First-principles data

Compound & Case & Method & H-Cl bond distance (bond that forms during the reaction) [Å] & Mayer bond order of the H–Cl bond formed in the reaction \\
\hline
pre-reactive complex for the protonolysis reaction Ti(OH)Cl3 + H2O → Ti(OH)2Cl2 + HCl in the gas phase & singlet & ωB97X-D3(BJ) & 2.55 & 0.03 \\